First-principles data

According to binary-encounter-Bethe (BEB) theory on G0W0 levels//ωB97X-D3(BJ), gaseous SnH2(OH2) (name: aquadihydridotin) (remark: not checked against measurements) has an electron energy at the peak of the ionisation cross section of 56 eV. According to PBE0-D3(BJ)/SMD//B3LYP-D4, the Si(NH2)(OH)2-NHSiH3 + NH4⁺/HF2⁻ reaction in water (Si–N cleavage, silicon nitride cluster model) (3 further explicit waters, etchant at 1 mol/L, its parts already together, a second alternative to the lowest path found, associative path) (remark: this method missed its lab check; ωB97M-V's Si-N barriers are far below those from measured etch rates) has a largest free energy barrier at 25 °C measured from the reactants or any preceding minimum of 47.0 kJ mol⁻¹.